Calculated properties

formula & symmetry & theory & result \\
\hline
CeReB$_4$ (cerium rhenium boride) & Pbam & r2SCAN meta-GGA & elastic modulus c$_{44}$ 198 GPa; elastic modulus c$_{55}$ 211 GPa; elastic modulus c$_{66}$ 224 GPa \\
BiTi2TaO8 & C2/m & r2SCAN meta-GGA & volume 13 Å³ per atom \\
CaZr$_2$H$_7$ (calcium zirconium hydride) & I4mm & r2SCAN meta-GGA & average Bader volume of Ca 12.1 Å³; average Bader volume of Zr 13.9 Å³; average Bader volume of H 7.3 Å³ \\
rubidium niobate & P4mm & r2SCAN meta-GGA & shear modulus μ 32.4 GPa; elastic modulus 82.8 GPa; Poisson's ratio (μ) 0.28; theoretical density 4.64 g/cm3; K 35.3 GPa; Ranganathan–Ostoja-Starzewski anisotropy index 4.5 \\